Calculated properties

Within r2SCAN, the (110) surface of Li2In (Cmcm) (ending in Li over Li and In) is found to have a direction-averaged surface stress (tensile positive) of 0.2 N/m.
Within r2SCAN, the (10-11) surface of beta-LaSc3(BO3)4 (R32) (ending in O over O and B, from the bulk band edges) is found to have an electron affinity χ of 1.90 eV.
Within DD-RSH-CAM, a N-site vacancy (V_{N}) in CaN6 (Fddd) (16g site at (0.12, 0.12, 0.5)) is found to have a (1+/0) thermodynamic transition level above the valence band edge of 4.75 eV, a donor ionization energy (1+/0) of 1.80 eV, an acceptor ionization energy (0/1−) of 6.14 eV and a (0/1−) thermodynamic transition level below the conduction band edge of 0.41 eV.
Within r2SCAN, the (100) surface of aluminum molybdenum oxide (Al2Mo3O12) (Pbcn) (O termination above O and MoO) is found to have an occupied surface-state energy relative to the VBM of 0.43 eV and a direction-averaged surface stress (tensile positive) of 0.9 N/m.